Cu2LaNi3 [P6/mmm, no. 191] was studied in DFT (LDA), where its density of states within about 0.4 eV of the Fermi energy equals 0.617 states/eV per atom and its mixing enthalpy with respect to P6/mmm LaNi5 and P6/mmm LaCu5 equals -16.28 meV per atom.
Within DFT-PBE, a Cd atom occupying an Au lattice site in AuLiSn [P63/mmc, no. 194] (dopant: Cd, 25%) is found to have an average of the 11 shortest interatomic distances from the doping site of 3.153 angstrom and a volumetric strain based on volume per atom of 3.501 %.
A B atom occupying a C lattice site in C2NbV [P-6m2, no. 187] (1/18 substitution) was studied in DFT-PBEsol, where its unit cell dimension a equals 2.952 angstrom, its lattice parameter c equals 5.463 angstrom, its average of the 6 shortest interatomic distances from the doping site equals 2.198 angstrom and its volumetric strain based on volume per atom equals 0.833 %.
Within PET-OMAD-S (machine-learned potential), the Al4CuPt (100) surface [I422, no. 97] (12.2 Å slab) is found to have a surface energy per unit area of 1.48 J m⁻².
Within PET-OMAD-S+D3(BJ) (machine-learned potential), ordered Cd0.5Zn0.5S0.75Te0.25 [P3m1, no. 156] is found to have an average volume per atom of 23.1 Å³ per atom.
the AlB2-type tantalum diboride (11-20) surface (4.6 Å slab) was studied in rev-vdW-DF2 (remark: doubtful: it includes the strain energy of another functional's geometry), where its surface energy per unit area equals 2.94 J m⁻².
Within DFT-PBEsol, a B atom occupying an O lattice site in spinel LiO4Ti2 (dopant: B, 6.25%) is found to have a density of states within about 0.4 eV of the Fermi energy of 0.178 states/eV per atom.
Within DFT-r2SCAN, an Ag atom occupying an Au lattice site in AuZr2 [I4/mmm, no. 139] (1/9 substitution) (remark: doubtful: it includes the strain energy of another functional's geometry) is found to have a ΔE_sub of 1.03 eV.
the c-boron nitride (110) surface (10.3 Å slab) was studied in non-SCC DFTB+LJ (tight binding), where its surface energy per unit area equals 1.73 J m⁻².
the AuCoZn2 (110) surface [P4/mmm, no. 123] (6.6 Å slab) was studied in DFT-PBE, where its ⟨dNN⟩ equals 2.564 angstrom, its film thickness t from the outermost nuclear positions equals 4.589 angstrom and its minimum nearest-neighbour distance equals 2.459 angstrom.
Within PET-MAD-S 1.6 (machine-learned potential), a N atom occupying a C lattice site in α-niobium hemicarbide [Pnma, no. 62] (1/8 substitution) is found to have a ΔE_sub of -1.20 eV.
A sheet of ordered W0.5Mo0.5Te2 [C2/m, no. 12] (2-layer-thick film) was studied in DFT-r2SCAN, where its E_vac − E_CBM equals 3.77 eV.
Within DFT-PBE, the ordered NiGe0.5Si0.5 (010) surface [P21/m, no. 11] (3.4 Å slab) is found to have a workfunction of 4.54 eV.
Within HSE06@PBE, the tetragonal hafnium(IV) oxide (100) surface (12.4 Å slab) is found to have an E_vac − E_CBM of 1.30 eV. In the lab, HfO2 (phase not stated) shows an electron affinity of 2.7 eV.
Within DFT-PBE, AsBiGa2 [P3m1, no. 156] is found to have an average volume per atom of 28.5 Å³ per atom.
Within PBE+D3(BJ), Br substituting for S (site 3 of 4) in MoWS2Te2 [P3m1] (8.33% Br) is found to have a calculated gap between the highest occupied and lowest unoccupied levels of 0.000 eV.
Within DFT-PBE, the (110) surface of rock-salt LuSe [Fm-3m] (9.8 Å film) (remark: doubtful: it includes the strain energy of another functional's geometry) is found to have a surface energy per unit area of 0.76 J m⁻².
Ge2HfPt [Pmn21, no. 31] was studied in DFT-PBE (remark: doubtful: it includes the strain energy of another functional's geometry), where its E_form equals -0.49 eV/atom.
Within DFT-PBEsol, the ordered Hf0.5Ti0.5Si (100) surface [Pmn21, no. 31] (5.5 Å slab) is found to have a density of states within about 0.2 eV of the Fermi energy of 0.534 states/eV per atom.
Within r2SCAN+D3(BJ), a sheet of IInTe [P21/c, no. 14] (1 ML) is found to have an energy of cleavage of 0.20 J m⁻².
A sheet of MoTe4Ti [C2/m, no. 12] (1 ML) was studied in rev-vdW-DF2, where its E_form equals -0.27 eV/atom.
the Cu3Au-type MnPt3 (111) surface (8.9 Å slab) was studied in PW91, where its spin polarization near the Fermi level equals -2.31 % and its largest atomic spin magnetic moment equals 4.059 μ_B.
Within DFT-r2SCAN, a neutral Sc-on-Al antisite in ScAl [R-3m] (under +4.5% of biaxial strain in the (111) plane, 32-atom cell, Sc-rich) is found to have an E_form of -0.31 eV.
Within DFT-PBE, Ni3O8Pt [P-3m1, no. 164] (remark: doubtful) is found to have an electron band mass of 1.01 m_0.